Calculated properties

Within r2SCAN+rVV10, C9H14N2O6 [P21] is found to have a nearest-neighbour bond length d(H–O) of 0.98 Å, a nearest-neighbour bond length d(H–N) of 1.02 Å, a nearest-neighbour bond length d(C–H) of 1.08 Å, a nearest-neighbour bond length d(C–O) of 1.22 Å and a nearest-neighbour bond length d(C–N) of 1.34 Å.